Simulation summary

compound  symmetry  functional  result
ClFrO₂Se  No. 11  r2SCAN+rVV10  unsigned quadrupole coupling constant (QCC) of Cl 27.7 MHz; highest NQR transition frequency for Cl 13.9 MHz; electric field gradient (EFG) Vzz at oxygen nuclei 11.6 ×10²¹ V/m²; EFG asymmetry (O) 0.85; unsigned quadrupole coupling constant (QCC) of O 7.16 MHz; highest NQR transition frequency for O 1.94 MHz
Cl₆In₂LaNa  No. 146  r2SCAN+rVV10  unsigned quadrupole coupling constant (QCC) of La 22.7 MHz; highest NQR transition frequency for La 4.86 MHz
CuIn₃Ir₂La₃  No. 189  r²SCAN  unsigned quadrupole coupling constant (QCC) of Cu 3.71 MHz; highest NQR transition frequency for Cu 1.86 MHz; electric field gradient (EFG) Vzz at indium nuclei 1.93 ×10²¹ V/m²; EFG asymmetry (In) 0.29; unsigned quadrupole coupling constant (QCC) of In 36.0 MHz; highest NQR transition frequency for In 5.96 MHz
OZn  No. 61  r²SCAN  unsigned quadrupole coupling constant (QCC) of O 0.931 MHz; highest NQR transition frequency for O 0.276 MHz
La₂LiO₄Rb  No. 63  r²SCAN  unsigned quadrupole coupling constant (QCC) of Li 0.140 MHz; highest NQR transition frequency for Li 0.077 MHz; electric field gradient (EFG) Vzz at lanthanum nuclei 7.46 ×10²¹ V/m²; EFG asymmetry (La) 0.25; unsigned quadrupole coupling constant (QCC) of La 37.2 MHz; highest NQR transition frequency for La 7.92 MHz
Al₃MgPd  No. 62  r²SCAN  unsigned quadrupole coupling constant (QCC) of Pd 60.8 MHz; highest NQR transition frequency for Pd 16.4 MHz
Pt3CuZn4  I4/mmm  r²SCAN  unsigned quadrupole coupling constant (QCC) of Zn 7.79 MHz; highest NQR transition frequency for Zn 2.17 MHz
Ca₄HfN₈Ta₃  No. 166  r²SCAN  unsigned quadrupole coupling constant (QCC) of Ta 315 MHz; highest NQR transition frequency for Ta 67.4 MHz
InRuZr₆  No. 148  r²SCAN  unsigned quadrupole coupling constant (QCC) of Ru 8.04 MHz; highest NQR transition frequency for Ru 2.41 MHz; electric field gradient (EFG) Vzz at indium nuclei -0.60 ×10²¹ V/m²; EFG asymmetry (In) 0.00; unsigned quadrupole coupling constant (QCC) of In 11.2 MHz; highest NQR transition frequency for In 1.87 MHz
O₃SrZr  No. 74  r²SCAN  unsigned quadrupole coupling constant (QCC) of Zr 8.04 MHz; highest NQR transition frequency for Zr 2.29 MHz
Ga₃Ti₂Zn  No. 65  r²SCAN  unsigned quadrupole coupling constant (QCC) of Zn 12.1 MHz; highest NQR transition frequency for Zn 3.58 MHz
TiRhIn  P-62m  r²SCAN  unsigned quadrupole coupling constant (QCC) of In 239 MHz; highest NQR transition frequency for In 39.4 MHz
Sc2ZrPdCu2Al3  Amm2  r²SCAN  unsigned quadrupole coupling constant (QCC) of Zr 15.0 MHz; highest NQR transition frequency for Zr 4.35 MHz; electric field gradient (EFG) Vzz at palladium nuclei -5.60 ×10²¹ V/m²; EFG asymmetry (Pd) 0.51; unsigned quadrupole coupling constant (QCC) of Pd 89.4 MHz; highest NQR transition frequency for Pd 25.6 MHz
TiV2C  Cmcm  r²SCAN  unsigned quadrupole coupling constant (QCC) of V 2.63 MHz; highest NQR transition frequency for V 0.549 MHz; electric field gradient (EFG) Vzz at carbon nuclei 0.78 ×10²¹ V/m²; EFG asymmetry (C) 0.37
B₂Mg₂Pd₅Zn  No. 127  r²SCAN  unsigned quadrupole coupling constant (QCC) of Zn 3.10 MHz; highest NQR transition frequency for Zn 0.929 MHz; electric field gradient (EFG) Vzz at boron nuclei -0.50 ×10²¹ V/m²; EFG asymmetry (B) 0.39; unsigned quadrupole coupling constant (QCC) of B 0.488 MHz; highest NQR transition frequency for B 0.250 MHz
Al₃AuHf₃NiRh  No. 174  r²SCAN  unsigned quadrupole coupling constant (QCC) of Ni 9.68 MHz; highest NQR transition frequency for Ni 4.84 MHz; electric field gradient (EFG) Vzz at rhodium nuclei 16.1 ×10²¹ V/m²; EFG asymmetry (Rh) 0.00; electric field gradient (EFG) Vzz at aluminum nuclei -0.86 ×10²¹ V/m²; EFG asymmetry (Al) 0.51
K₃O₃SV  No. 11  r²SCAN  unsigned quadrupole coupling constant (QCC) of S 6.82 MHz; highest NQR transition frequency for S 3.43 MHz
LaPd2Zn5  Immm  r²SCAN  unsigned quadrupole coupling constant (QCC) of Pd 41.8 MHz; highest NQR transition frequency for Pd 11.6 MHz
Ti6NbMn2  C2/m  r²SCAN  unsigned quadrupole coupling constant (QCC) of Mn 10.5 MHz; highest NQR transition frequency for Mn 2.83 MHz
NTi₄V  No. 36  r²SCAN  unsigned quadrupole coupling constant (QCC) of N 0.588 MHz; highest NQR transition frequency for N 0.463 MHz
AlBa₂Mg₃  No. 166  r²SCAN  unsigned quadrupole coupling constant (QCC) of Mg 0.913 MHz; highest NQR transition frequency for Mg 0.251 MHz; electric field gradient (EFG) Vzz at aluminum nuclei 1.57 ×10²¹ V/m²; EFG asymmetry (Al) 0.00; unsigned quadrupole coupling constant (QCC) of Al 5.58 MHz; highest NQR transition frequency for Al 1.67 MHz
SrCoGe3  Cmmm  r²SCAN  unsigned quadrupole coupling constant (QCC) of Co 38.8 MHz; highest NQR transition frequency for Co 7.67 MHz
GeHfSe₄  No. 36  r2SCAN+rVV10  unsigned quadrupole coupling constant (QCC) of Ge 65.3 MHz; highest NQR transition frequency for Ge 10.9 MHz
BiO₆RhSr  No. 163  r²SCAN  unsigned quadrupole coupling constant (QCC) of O 5.11 MHz; highest NQR transition frequency for O 1.39 MHz
CdI₆Rb₂Sr  No. 148  r2SCAN+rVV10  unsigned quadrupole coupling constant (QCC) of Sr 12.2 MHz; highest NQR transition frequency for Sr 2.04 MHz; electric field gradient (EFG) Vzz at cadmium nuclei 0.70 ×10²¹ V/m²; EFG asymmetry (Cd) 0.00; electric field gradient (EFG) Vzz at iodine nuclei 24.6 ×10²¹ V/m²; EFG asymmetry (I) 0.02
ZnMnWO6  P42nm  r2SCAN+U  unsigned quadrupole coupling constant (QCC) of Mn 3.67 MHz; highest NQR transition frequency for Mn 1.08 MHz; electric field gradient (EFG) Vzz at tungsten nuclei 3.77 ×10²¹ V/m²; EFG asymmetry (W) 0.05
Ca₂Cu₄GeSi  No. 164  r²SCAN  unsigned quadrupole coupling constant (QCC) of Ge 24.3 MHz; highest NQR transition frequency for Ge 4.04 MHz; electric field gradient (EFG) Vzz at silicon nuclei 1.94 ×10²¹ V/m²; EFG asymmetry (Si) 0.00
Ge₂La₄Pd  No. 122  r²SCAN  unsigned quadrupole coupling constant (QCC) of Pd 315 MHz; highest NQR transition frequency for Pd 94.4 MHz; electric field gradient (EFG) Vzz at germanium nuclei -3.44 ×10²¹ V/m²; EFG asymmetry (Ge) 0.74; unsigned quadrupole coupling constant (QCC) of Ge 16.3 MHz; highest NQR transition frequency for Ge 2.59 MHz
MnSe₄V  No. 10  r2SCAN+rVV10  unsigned quadrupole coupling constant (QCC) of V 5.00 MHz; highest NQR transition frequency for V 1.02 MHz
Pt₅Ti₂V  No. 72  r²SCAN  unsigned quadrupole coupling constant (QCC) of V 1.96 MHz; highest NQR transition frequency for V 0.418 MHz
Al₄InLa₂Pt₃  No. 115  r²SCAN  unsigned quadrupole coupling constant (QCC) of In 234 MHz; highest NQR transition frequency for In 39.0 MHz
C₃₂H₂₂Cl₂N₂O₄Pd  No. 2  r2SCAN+rVV10  unsigned quadrupole coupling constant (QCC) of Cl 38.5 MHz; highest NQR transition frequency for Cl 19.3 MHz